First-principles data

* Nb2TiVO8 in Imm2, (010) surface, 10.0 Å film: PBEsol (remark: doubtful: a label or description may not fit the structure that was computed) electronic density of states near the Fermi level (within about 0.2 eV) 0.356 states/eV per atom, DOS spin polarization near EF 55.74 %, largest single-site spin moment (m_max) 1.108 μB